Computed values

Compound & Space group & Theory & Formation energy [eV/atom] \\
\hline
CdSeTeZn & R3m, no. 160 & DFT (PBEsol) & -0.49 \\